Calculated properties

[r2SCAN+rVV10] bare Al(111), surface Al atom (bonded to 9 Al, and to O of the adsorbate; level with the adsorbate-free surface's top heavy atom) beside reacted W(CO)6 (split into C6O5W (on Al) and O (on Al)), coverage 0.91 per nm² (remark: other products may be lower): Al-Al bond length (min) = 2.74 Å, length of the longest aluminum–aluminum bond = 3.00 Å, surface–adsorbate Al–O bond length = 1.82 Å